Calculated properties

With r2SCAN+rVV10, we obtain for Pt7AlGe2 (space group #139) a density of states within about 0.2 eV of the Fermi level of 0.417 states/eV per atom.